Calculations on HBr(ads) → Br(ads) + H(ads) on Mo(321) with 7.2 Br atoms per nm² preadsorbed (1.11 nm² cell) with harmonic transition-state theory on rev-vdW-DF2 (remark: this method missed its lab check on clean surfaces' barriers; any barrier to entering the layer is left out; the saddle is mainly another motion than the bond's breaking) yield a log10(reaction probability per collision from the gas) at 300 °C, site blocking by the layer ignored of -0.8.